Simulation summary

L21 VCo2Ga (110) (4.0 Å thick film) was studied in SevenNet-0 (machine-learned potential), where its surface energy equals 1.81 J m-2.
ZrMnZn4 (F-43m, No. 216) was studied in r2SCAN meta-GGA, where its bulk modulus B equals 98 GPa.
CoPdNi (P3m1, No. 156) was studied in EAM (force field), where its second-order elastic constant C44 equals 45.14 GPa and its VRH Poisson's ratio equals 0.347.
Within r2SCAN meta-GGA, a neutral native oxygen interstitial in barium cuprate (BaCuO2) (P3_121, No. 152) (36-site supercell, all Δμ = 0 relative to the elemental phases) is found to have an E_form of -1.72 eV.
Cs3Li3Fe3AsS5 (P1, No. 1) (two solute atoms far from each other) was studied in PBEsol0, where its calculated energy separation between the highest filled and lowest empty states equals 1.701 eV, its net spin magnetic moment per cell equals 26 Bohr magnetons and its highest spin moment of any atom equals 3.639 Bohr magnetons.
Within HSE12, BaCu2GaS4 (100) (I-42m, No. 121) (15.8 Å thick film) is found to have a calculated energy gap of 0.00 eV.
TiPt8 (I4/mmm) was studied in r2SCAN+SOC, where its DOS near EF (about ±0.4 eV) equals 0.819 states/eV per atom.
γ-manganese dioxide (001) (C2/m, No. 12) (15.0 Å thick film) was studied in r2SCAN meta-GGA (remark: not the ground state), where its surface energy equals 0.98 J m-2.
Within r2SCAN meta-GGA, Y5RuIr4 (P4/mmm, No. 123) is found to have an a of 3.425 Å, a length of lattice vector c of 16.90 Å, a calculated density of 11.01 g/cm³, a ⟨dNN⟩ of 2.944 Å and a shortest interatomic distance of 2.933 Å.
LaYBi (I4/mmm, No. 139) was studied in SevenNet-0 (machine-learned potential), where its atomic volume equals 31.2 Å^3/atom.
CoPt3 (10-10) (R-3m, No. 166) (7.8 Å thick film) was studied in DFT (PBEsol), where its ⟨dNN⟩ equals 2.564 Å, its height difference between the highest and lowest nuclei in the film equals 7.050 Å and its shortest interatomic distance equals 2.380 Å.
Within HSE06 hybrid DFT, beta-CsBiS2 (001) (10.8 Å thick film) is found to have an ionization energy of 4.84 eV.
Within PET-OMat-S (machine-learned potential), Hf4ZnAlN2 (P-6m2, No. 187) is found to have a ΔEf of -1.04 eV per atom.
In2Ga6As6BiP (Pm) was studied in r2SCAN meta-GGA, where its ΔEf equals -0.33 eV per atom.
Within r2SCAN+SOC, Pd2AuBi (Fm-3m, No. 225) is found to have a DOS near EF (about ±0.4 eV) of 0.377 states/eV per atom.
Al substituting for In in Mg3In2Sn3 (P-1) (1 in 8) was studied in HSE06 hybrid DFT (remark: doubtful: this method may have relaxed the cell to another structure than the given one), where its DOS near EF (about ±0.4 eV) equals 0.355 states/eV per atom.
Within WC, AgZnPS4 (I-4, No. 82) is found to have a bulk modulus B of 38 GPa.
Within r2SCAN+D3(BJ)-ATM, a neutral tellurium-site vacancy (site 4 of 5) in Mg2Zn4SeTe5 (P3m1, No. 156) (supercell of 36 atoms) is found to have a calculated widest DOS gap near the Fermi level EF of 1.408 eV and a calculated energy separation between the highest filled and lowest empty states of 1.408 eV.
A neutral manganese-on-chromium antisite defect in CrMn2InN (Cmmm, No. 65) (30-site supercell, all Δμ = 0 relative to the elemental phases) was studied in DFT (PBEsol) (remark: doubtful), where its E_form equals -0.05 eV.
Ta4PdIr11 (Ama2, No. 40) (two solute atoms far from each other) was studied in rev-vdW-DF2, where its DOS near EF (about ±0.4 eV) equals 0.403 states/eV per atom.
Within r2SCAN+D3(BJ), a neutral Ga vacancy (site 1 of 5) in Ga5AlAs2Sb4 (Pm) (24-atom cell, from the pure elements) (remark: doubtful) is found to have an E_form of 2.38 eV.
Within r2SCAN+rVV10, Mg2Rh2Al (100) (P4/mbm, No. 127) (6.3 Å thick film) is found to have a DOS near EF (about ±0.2 eV) of 0.427 states/eV per atom.
A sheet of Sn3S4Se2 (C2/m) (2 layers) was studied in DFT-LDA, where its electron affinity χ equals 5.43 eV.
Within r2SCAN+rVV10, Ge2O3 (R-3, No. 148) is found to have an electron effective mass of 1.15 m₀.
A neutral Mn-on-Sr antisite in SrCaMnO4 (I4mm) (28-atom cell) was studied in PBEsol+DMFT, where its largest screened d-shell local moment in the paramagnetic phase equals 4.856 Bohr magnetons and its highest instantaneous on-site magnetic moment of the d electrons equals 4.870 Bohr magnetons.
A neutral manganese-site vacancy in manganese hexafluorotitanate (MnTiF6) (Fm-3m, No. 225) (supercell of 32 atoms) was studied in r2SCAN meta-GGA, where its mean outward relaxation of the nearest neighbours around the defect equals 0.106 Å and its greatest distance moved by any host atom equals 0.120 Å.
Within r2SCAN+rVV10, a neutral niobium-on-sodium antisite defect (14-fold site) in Na3NbS2Se2 (Fmm2, No. 42) (supercell of 32 atoms) is found to have a net spin magnetic moment per cell of 2 Bohr magnetons and a highest spin moment of any atom of 0.966 Bohr magnetons.
Within DFT (PBEsol), a neutral germanium-site vacancy (site 1 of 3) in La2Pd3RuGe4 (P-4m2, No. 115) (30-site supercell, all Δμ = 0 relative to the elemental phases) is found to have an E_form of 1.48 eV.
Ta4MoC4 (I4/m, No. 87) was studied in DFT (PBEsol), where its DOS near EF (about ±0.2 eV) equals 0.248 states/eV per atom, its GH equals 200.0 GPa, its polycrystalline Young's modulus (Hill) equals 490.5 GPa, its second-order elastic constant C11 equals 598.8 GPa, its second-order elastic constant C12 equals 172.9 GPa and its second-order elastic constant C13 equals 106.2 GPa.
Within MS0, Co6BGe2 (P-62m, No. 189) is found to have a DOS near EF (about ±0.4 eV) of 0.448 states/eV per atom, a spin polarization ratio near the Fermi energy of -57.92 % and a highest spin moment of any atom of 1.378 Bohr magnetons.
magnesium selenide (MgSe) (Cm, No. 8) was studied in HSE06 hybrid DFT, where its harmonic average of the effective mass of holes over crystal directions equals 0.577 m₀.
A neutral sulfur-on-selenium antisite defect (site 1 of 3) in TaW3S5Se3 (Cm, No. 8) (24-site supercell, all Δμ = 0 relative to the elemental phases) was studied in rVV10, where its E_form equals -0.61 eV.